When the aqueous cleavage of the Si-O bond of SiH-O at a corner of the cage Si4O6, whose other corners bear H (a cluster model of hydrogen silsesquioxane) by HF (3 additional explicit H₂O, etchant at 1 mol L⁻¹, associative reaction path) is calculated with ωB97M-V/C-PCM//B3LYP-D4 (remark: this method missed its lab check), the G(reactant complex) − G(separated reactants) at 25 °C is 36.3 kJ mol⁻¹, the G(TS1) − G(separated reactants) for Si–F bond formation with H transfer at 25 °C is 42.9 kJ mol⁻¹, the free energy ΔG of the reaction intermediate referenced to infinitely separated reactants (adduct, 25 °C) is 38.1 kJ mol⁻¹ and the ΔG of the product complex vs. separated reactants (25 °C) is -51.3 kJ mol⁻¹. When a neutral Mg atom interacting with a neutral Si atom in vacuum (lowest electronic state identified) is calculated with scalar-relativistic r2SCAN, the energy of the HOMO with the atoms 0.35 Å apart is -5.23 eV, the energy of the HOMO with the atoms 0.4 Å apart is -5.63 eV, the energy of the HOMO with the atoms 0.45 Å apart is -6.06 eV, the energy of the HOMO with the atoms 0.5 Å apart is -6.33 eV, the energy of the HOMO with the atoms 0.6 Å apart is -5.85 eV and the energy of the HOMO with the atoms 0.7 Å apart is -5.46 eV. We ran RPBE//rev-vdW-DF2 on the reaction Mo(C6H6)2* → Mo(cyclo[CCHCHCHCHCH])(C6H6)* + H* on Si-terminated tetragonal MoSi2(112) (remark: the barrier may be too low, as DFT didn't follow the whole path; no saddle, as the path falls straight to the products) and found that its highest energy on the proposed pathway, relative to the vapour-phase reactant is 0.57 eV. We ran RPBE//rev-vdW-DF2 on the step in which adsorbed CH₂C(CH)O and adsorbed O react to give adsorbed CH₂C(C)O and adsorbed OH on Pt(111) (remark: not checked against measurements) and found that its ΔE of reaction with adsorbates at infinite separation is -0.08 eV.